Computed values

## Ti6PdSb (Pm-3)
DFT (LDA) results
density of states within about 0.4 eV of the Fermi level: 1.094 states/eV per atom

## BaAuIn2Si (Fmm2)
WC results
density of states within about 0.4 eV of the Fermi level: 0.364 states/eV per atom

## Ba2Au3Zn4Ge (P-4m2), neutral interstitial gold, 30-atom cell
rev-vdW-DF2 results
density of states within about 0.4 eV of the Fermi level: 0.438 states/eV per atom

## Sc5Te3 (P63/mcm)
DFT-HSE06 results
density of states within about 0.4 eV of the Fermi level: 0.625 states/eV per atom

## La2AsTe (R-3m), neutral Te-on-As antisite, 28-atom cell
r2SCAN+D3(BJ)-ATM results
density of states within about 0.4 eV of the Fermi level: 0.421 states/eV per atom

## Hf3Cu6Ga5 (C2/m), neutral gallium vacancy (5-fold site), 28-atom cell
HSE12 results
density of states within about 0.4 eV of the Fermi level: 0.311 states/eV per atom

## SnCo3Ge2 (P6/mmm), neutral tin vacancy, 36-atom cell
SOGGA results
density of states within about 0.4 eV of the Fermi level: 0.748 states/eV per atom
spin polarisation near the Fermi level: -18.77 %
net spin moment of the cell: 2.679 μB
largest spin moment on one atom: 0.503 μB

## TiNb2Ge6 (C222)
SG4 results
density of states within about 0.4 eV of the Fermi level: 0.323 states/eV per atom

## ZrS (P4/nmm), substitutional tungsten impurity at the zirconium site, 5% W
DFT (LDA) results
density of states within about 0.4 eV of the Fermi level: 0.540 states/eV per atom

## Co2NiAu6Ga6 (R3)
vdW-DF-cx results
density of states within about 0.4 eV of the Fermi level: 0.612 states/eV per atom

## ZnC (P63/mmc), Ga substituting for Zn, 25% Ga
r2SCAN+D3(BJ) results
density of states within about 0.4 eV of the Fermi level: 0.149 states/eV per atom

## SrRh6SbAs3 (P-6m2)
DFT-r2SCAN results
density of states within about 0.4 eV of the Fermi level: 0.483 states/eV per atom

## PtMn (P4/mmm), substitutional iridium impurity at the platinum site, 1 in 16
DFT-r2SCAN results
remark: doubtful: the run may have ended in a false, metastable or unconverged electronic or spin state
density of states within about 0.4 eV of the Fermi level: 0.385 states/eV per atom
largest spin moment on one atom: 4.105 μB

## YGe (Pnma), substitutional aluminum impurity at the germanium site, 1 in 16
r2SCAN+SOC results
density of states within about 0.4 eV of the Fermi level: 0.459 states/eV per atom

## pyrite-type RuO2, substitutional beryllium impurity at the ruthenium site, 1 in 8
OFR2 results
density of states within about 0.4 eV of the Fermi level: 0.539 states/eV per atom

## Mg5YPt (Cmcm), substitutional nickel impurity at the platinum site, 1 in 6
HSEsol results
density of states within about 0.4 eV of the Fermi level: 0.402 states/eV per atom

## Ca4Zn2Al (R-3m)
DFT-r2SCAN results
density of states within about 0.4 eV of the Fermi level: 0.631 states/eV per atom

## CoGa2Al6 (P31m), neutral Al-on-Ga antisite, 54-atom cell
DFT-r2SCAN results
density of states within about 0.4 eV of the Fermi level: 0.270 states/eV per atom

## Fe2Pd8Al (C2/m)
DFT-PBEsol results
density of states within about 0.4 eV of the Fermi level: 0.743 states/eV per atom
spin polarisation near the Fermi level: -40.96 %
largest spin moment on one atom: 3.191 μB

## ScNiNO (Pmmm)
DFT-r2SCAN results
density of states within about 0.4 eV of the Fermi level: 0.019 states/eV per atom
largest spin moment on one atom: 1.526 μB

## ZrTi2VN4 (F222)
vdW-DF results
density of states within about 0.4 eV of the Fermi level: 0.474 states/eV per atom
largest spin moment on one atom: 1.588 μB

## Au2Sn3 (R-3c), substitutional cadmium impurity at the gold site, 1 in 12
HSEsol results
density of states within about 0.4 eV of the Fermi level: 0.350 states/eV per atom

## BaZnSn2 (C2/c)
MVS results
remark: doubtful
density of states within about 0.4 eV of the Fermi level: 0.232 states/eV per atom

## MnPd14Ga (P4/mmm), substitutional zinc impurity at the palladium site (site 2 of 5), 1 in 28
DFT-HSE06 results
density of states within about 0.4 eV of the Fermi level: 0.491 states/eV per atom
spin polarisation near the Fermi level: -35.67 %
largest spin moment on one atom: 4.430 μB

## orthorhombic RuB2, substitutional lutetium impurity at the ruthenium site, 1 in 8
DFT-r2SCAN results
density of states within about 0.4 eV of the Fermi level: 0.270 states/eV per atom

## Sc2HfPt9 (P4/mmm), neutral hafnium antisite on the scandium site, 24-atom cell
SCAN results
density of states within about 0.4 eV of the Fermi level: 0.415 states/eV per atom

## ordered FeCoSi0.25Ge0.75 (Pm)
vdW-DF-cx results
density of states within about 0.4 eV of the Fermi level: 1.030 states/eV per atom
spin polarisation near the Fermi level: -46.86 %
largest spin moment on one atom: 2.300 μB

## Nb2WSi6 (C222)
r2SCAN+SOC results
density of states within about 0.4 eV of the Fermi level: 0.282 states/eV per atom

## purple gold (AuAl2), substitutional mercury impurity at the aluminum site, 1 in 16
r2SCAN-L results
density of states within about 0.4 eV of the Fermi level: 0.301 states/eV per atom

## Sc3RhPt3 (R-3), substitutional palladium impurity at the rhodium site (14-fold site), 1 in 4
r2SCAN+rVV10 results
density of states within about 0.4 eV of the Fermi level: 0.469 states/eV per atom

## Ti2ZnN (P63/mmc), substitutional bismuth impurity at the titanium site, 25% Bi
OFR2 results
density of states within about 0.4 eV of the Fermi level: 0.469 states/eV per atom

## NiAs-type PtSn (P63/mmc), substitutional sodium impurity at the tin site, 1 in 16
DFT-HSE06 results
density of states within about 0.4 eV of the Fermi level: 0.292 states/eV per atom